Computed values

Within r²SCAN, Ta₅V [Cmmm, no. 65] is found to have a site magnetic moment (max.) of 1.55 Bohr magnetons, a volume magnetization μ_0M of 0.00 T, a magnitude of the spin polarization at the Fermi level of 0.00 % and a lowest energy among non-FM spin configurations, referenced to FM of -54 meV per magnetic atom.
Within r²SCAN, Sr₂Sc₂O₅ [Pbam, no. 55] is found to have a bulk modulus B of 105 GPa.
Ca₃SnSe₄ [P4/mmm, no. 123] was studied in derived from AMSET without the carriers' screening of phonons (r2SCAN's bands fitted to HSE06's, with spin-orbit coupling), and from the phonons' Boltzmann equation (r2SCAN+rVV10), where its dimensionless figure of merit at 600 K, optimized over hole concentration, with the phonon thermal conductivity scaled from 300 K equals 0.236.
Within r²SCAN, NpCo2Ge2 [I4/mmm] is found to have a D_calc of 10.22 g cm⁻³, an E_hull (compound itself excluded from the hull) of -45 meV per atom, a cohesion energy of 4.76 eV atom⁻¹ and a DOS(E_F) of 0.51 per eV per atom.
Within PBEsol, Sc2Ir6B [Fm-3m] is found to have an elastic shear modulus of 144 GPa and a Young's modulus E of 368 GPa.
Within r2SCAN+rVV10, Mg2Al2Se4S [P-3m1] is found to have a largest principal value of the lattice thermal conductivity tensor at 300 K from r²SCAN with van der Waals interactions of 7.7 W/m-K.
Within r2SCAN+rVV10, AgMg₂AlS₄ [I4̄2m, no. 121] is found to have a D_calc of 2.98 g cm⁻³, an E_hull (compound itself excluded from the hull) of 24 meV per atom and a cohesion energy of 4.13 eV atom⁻¹.
GaAl₂N₃ [Cm, no. 8] was studied in strained cells' stresses (r2SCAN), where its longitudinal modulus used as AMSET input equals 374 GPa.
AlTi₃N₂(101̄1) [P6₃/mmc, no. 194] was studied in r²SCAN, where its specific surface energy equals 1.98 J m-2.
Within r2SCAN with the coupling to phonons, V₈Sn [I4/mmm, no. 139] is found to have a linear specific heat coefficient at the r2SCAN level of 47.06 mJ/(mol K²).
Within r²SCAN, Cd3ZnO4 [Cmmm] is found to have a total magnetic moment per atom of 0.00 Bohr magnetons per atom.
Ca3IrO6 [P21/c] was studied in r²SCAN, where its enthalpy of formation equals -2.36 eV atom⁻¹.
Ti₂ZnN MAX phase was studied in PBEsol, where its phonon-limited resistivity along the most conductive direction at 300 K equals 27.32 uOhm cm, its ratio of the largest to the smallest principal resistivity equals 1.72, its phonon contribution to the electrical resistivity at 77 K (Ziman formula) equals 4.46 uOhm cm, its temperature coefficient of the phonon-limited resistivity at 300 K equals 0.392 % per K, its Drude relaxation time at 300 K equals 11.4 fs and its Drude plasma frequency ω_p from PBEsol equals 3.68 eV.
Within HSE06, Cu₂Ga₂SeS₃ [C2, no. 5] is found to have an atomic volume of 19.7 Å^3/atom.
Within r2SCAN, from the optical spectrum, Nb₂Te [C2/m, no. 12] is found to have a conduction-electron plasma energy of 2.15 eV.
Within r²SCAN, Ra₂Ge(110) [Fm3̄m, no. 225] is found to have a specific surface energy of 0.41 J m-2.
Within r²SCAN, KSr₈(100) [I4/mmm, no. 139] is found to have an electron work function of 2.53 eV.
Within r²SCAN, MgHfN₂ [I4₁/amd, no. 141] is found to have a D_calc of 8.61 g cm⁻³, an E_hull (compound itself excluded from the hull) of -156 meV per atom and a cohesion energy of 6.13 eV atom⁻¹.
Within r²SCAN, half-Heusler LiAlSi is found to have a D_calc of 1.99 g cm⁻³, an E_hull (compound itself excluded from the hull) of -102 meV per atom and a cohesion energy of 3.53 eV atom⁻¹.
SrCu3Sn4O12 [Im-3] (temperature: 300, mass of: Cu, mass: 254.0) was studied in Boltzmann equation in r2SCAN+U, with Cu's mass set to 254, where its average phonon linewidth-to-frequency ratio at 300 K from the r2SCAN+U Boltzmann transport equation with the mass of one element modified equals 1.32 % and its relative contribution of four-phonon processes to the scattering of heat-carrying modes at 300 K, from the r²SCAN+U Boltzmann transport equation with the atomic mass of one element modified equals 4.1 %.
Within Boltzmann equation in the hybrid HSE06, CoCrO₄ [Cmcm, no. 63] (remark: without scattering by spins) is found to have a κ_ph anisotropy ratio (max/min, 300 K, HSE06-BTE) of 1.58, a phonon thermal conductivity κ_ph in the direction where it is lowest, from the Boltzmann equation with HSE06 at 300 K of 5.12 W/m-K and a directionally averaged HSE06 κ_L at 300 K of 6.33 W/m-K.
HfSe2 [P-3m1] (temperature: 600, bands: hse06, carriers: electrons, doping: 19) was studied in AMSET without the carriers' screening of phonons (r2SCAN's bands fitted to HSE06's, with spin-orbit coupling), where its thermoelectric power from AMSET for 10¹⁹ electrons/cm³ at 600 K equals -456 uV/K, its (S²σ)_max (n-type, T = 600 K, AMSET) equals 28.2 μW/(cm K²), its maximum n-type power factor along the best axis at 600 K (AMSET) equals 42.3 μW/(cm K²), its thermoelectric power factor (PF) anisotropy ratio, best/worst axis, with electron doping optimised for the best axis (AMSET, T = 600 K) equals 47.6 and its peak n-type ZT at 600 K with an assumed lattice thermal conductivity equals 0.77.
Li₃Pd₄Cu₂ [P3̄m1, no. 164] was studied in r²SCAN, where its total magnetic moment per atom equals 0.00 Bohr magnetons per atom.
ZrAgZn [I4mm, no. 107] was studied in r²SCAN, where its enthalpy of formation equals -0.13 eV atom⁻¹.